ωB97M-V/SMD//B3LYP-D4 run on intermediate of the Sn(OH)2F-OSn(OH)3 + F⁻ reaction (Sn–O cleavage, aqueous, SnO2 cluster model), 3 further explicit waters, etchant at 1 mol/L, a path on which the metal first binds the new group; at this point: with the bond whole and a new group other than water on the metal finished: WBI(Sn–O_leaving) = 0.36, IAO atomic charge at the Sn centre = 2.02 e, leaving-oxygen IAO charge = -0.86 e
r2SCAN run on low quartz (SiO2), pair made of substitutional S on the O site and a native O interstitial (S_O–O_i), charge -2, atom: Si with 3 O at 1.65 to 1.67 Å and 1 S at 1.97 Å, 2.0 Å from the defect finished: ground-state partial charge on silicon from Bader analysis = 3.05 e, Bader charge difference Δq of Si (defective minus pristine crystal) = -0.18 e
optB88-vdW//rev-vdW-DF2 run on reaction Al(CH3CH(CH2)CH3)(EtCp)* → Al(CH3CH(CH2)CH3)* + (EtCp)* on Al-terminated RuAl(100) (remark: the same calculation in rev-vdW-DF2 missed its lab check) finished: transition-state energy relative to the adsorbed reactant = 0.83 eV
HSE06 ΔSCF run on Al0.25Ga0.75N with Si3N4 films on its polar faces, N atom (bonded to 3 Si at 1.71 to 1.80 Å; 0.0 Å from the defect's centre; 3.2 Å into the amorphous Si3N4 from the interface at the metal face (0001) of Al0.25Ga0.75N) at an N dangling bond (backed by two Si) (charge -1; 3.2 Å into the amorphous Si3N4 from the interface at the metal face (0001) of Al0.25Ga0.75N) in a stack (remark: atoms' shifts narrowly missed their lab check; one small model of the interface; the defect has rebonded away from its first site) finished: N 1s BE shift vs. the same atom without the defect = -1.00 eV
r2SCAN run on monoclinic ZrO2, substitutional Te on the O site (Te_O), O site with 3 Zr ligands, mean bond length 2.09 Å, net spin moment 1 μB when the charge is +1 and 0 μB when it is 0 (remark: it has rearranged away from the named sites; one charge is never the lowest (negative U); the host also self-traps holes; from an extrapolated curve; such barriers missed their lab check, and real ones can be far lower) finished: classical hole trapping barrier from configuration-coordinate potential energy curves, defect charge 0 before capture = 0.49 eV
r2SCAN + SOC run on In2AuNa (Cmcm), r2SCAN cell and atomic positions, with b > c > a finished: ⟨v_F⟩ = 8.41 ×10⁵ m/s
ωB97M-V//ωB97X-D3(BJ) run on gaseous SbF, name: antimony monofluoride (remark: not checked against measurements) finished: VIE = 8.63 eV, adiabatic ionization energy = 8.57 eV, vertical first electron affinity = 1.22 eV, EA_adiab = 1.31 eV, VDE of the anion = 1.37 eV
HSE06 run on β-Si3N4 (P63/m), N monovacancy (V_N), charge +2, spin 1/2, on the N site with 3 Si at a mean 1.73 Å, about Cs symmetry, nucleus: N with 3 Si at 1.68 to 1.76 Å, 3.79 Å from the atom with the most spin, mean of 2 alike (remark: this charge is never the stable one) finished: ¹⁴N HFC principal value A_ii (lowest in magnitude) = 2.91 MHz, principal component of A(¹⁴N) with the second-largest magnitude = 2.96 MHz, largest-magnitude principal component of the nitrogen-14 hyperfine interaction = 6.32 MHz, core-polarization contribution to the ¹⁴N isotropic hyperfine coupling constant = -0.93 MHz
PBE0-D3(BJ)//ωB97X-D3(BJ) run on gaseous TiF(NH3)⁺, triplet, cation of: amminefluorotitanium (remark: the singlet is spin-contaminated, so the true gap is probably about twice this) finished: singlet–triplet electronic energy gap (E_S − E_T) = 0.27 eV
r2SCAN-D4//ωB97X-D3(BJ) run on the gas-phase protolysis WCl5 + CH3OH → W(CH3O)Cl4 + HCl (remark: the same calculation in ωB97M-V missed its lab check on transition metals' reaction enthalpies; strong spin-orbit coupling is left out) finished: ΔH_rxn at 298 K = -42.3 kJ mol⁻¹
RPBE run on interstitially dissolved H at the (103)[010] symmetric tilt boundary in C11b MoSi2, one segregated atom for every 0.99 nm² of boundary (remark: not checked against measurements) finished: minimum segregation energy over all sites, referenced to an interstitial site in bulk MoSi2 (negative = attractive) = -0.02 eV
harmonic transition-state theory on optB88-vdW//rev-vdW-DF2 run on decomposition of adsorbed IrH(CO) to adsorbed IrH and adsorbed CO on the Ir(111) surface (remark: the same calculation in rev-vdW-DF2 missed its lab check on barriers) finished: log10 k_f(200 °C) in s⁻¹ = 8.3, log10 k_f(300 °C) in s⁻¹ = 9.0, log10 k_f(400 °C) in s⁻¹ = 9.6, log10 of the site-normalized backward rate constant in s⁻¹ at unit coverages, 300 °C = 10.5